| formula | space group | system | functional | remark | result |
|---|---|---|---|---|---|
| MnFe2Ni | I4/mmm | - | r2SCAN | doubtful: it relaxed to a cell whose proportions differ from the given one's by over 8% | elastic stiffness c33 217.9 GPa; elastic stiffness c44 83.77 GPa; max. atomic spin moment ms 3.535 Bohr magnetons |
| BiCu3Se4 | I-42m, No. 121 | - | HSE06 | - | mean density of states in a window of roughly ±0.4 eV centred on EF 0.280 states/eV per atom |
| AgCuMgSiSe4 | I-4 | - | PBEsol | - | lowest zone-centre optic mode frequency (negative when imaginary) 40.75 1/cm |
| VMo3 | Fm-3m | on the lattice of NbMo3 | PBEsol+SOC | - | mean density of states in a window of roughly ±0.2 eV centred on EF 0.561 states/eV per atom; Fermi velocity averaged over the Fermi surface 5.979 10⁵ m/s |
| Be2Cd6Se5Te3 | P3m1, No. 156 | - | r2SCAN | - | average electron effective mass 0.12 m0 |
| Zr3Ta2Al | Cmmm | - | PBEsol | - | cell volume per atom 19.6 Å³/atom |
| ZnC2N2S2 | C2/m, No. 12 | - | LDA | - | harmonic mean of the directional hole effective masses 0.841 m0; shear modulus (VRH average) 13.56 GPa; polycrystalline Young's modulus (Hill) 34.96 GPa; VRH Poisson's ratio 0.289 |
| PbSi5 | Imm2 | - | HSE06 | doubtful: it includes the strain energy of another functional's geometry | ΔEf 0.19 eV atom⁻¹ |
| AlBiO3 | Cm, No. 8 | at the lattice parameters of BiGaO3 | LDA | - | calculated min. direct gap 2.626 eV |
| AlInY2S6 | R3, No. 146 | - | MACE-MPA-0+D3(BJ) (machine-learned potential) | - | elastic stiffness c44 20.21 GPa; VRH Poisson's ratio 0.371; longitudinal sound speed in the polycrystalline material 5.149 km s⁻¹; transverse sound velocity vt of the polycrystalline aggregate 2.332 km s⁻¹; Debye temperature (elastic) 280.2 K |
| Bi2Cu2O2SSe | P4mm, No. 99 | [001] axis strained uniaxially by +1.2% | HSE06+D3(BJ) | - | lowest zone-centre optic mode frequency (negative when imaginary) 57.52 1/cm |
| AlTiC2 | P4/mmm, No. 123 | - | PBEsol | - | Debye temperature (elastic) 799.8 K |